Simulation summary

Ba2PtAg [Fm-3m] by r²SCAN => ΔEf -0.52 eV atom⁻¹
Tl2Bi3Cu3S7 [Cm] by r²SCAN => theoretical band gap 0.00 eV
CaYPd2 [Fm-3m] by PBE => ΔEf -0.78 eV atom⁻¹
Ca3Mg2Sb2Te2 [R-3m], H interstitial (H_i) by r2SCAN, against HSE06's band edges => defect donor level below the conduction band edge 1.01 eV, EA − EV 0.76 eV, depth of the defect's deepest level from the nearer band edge 0.76 eV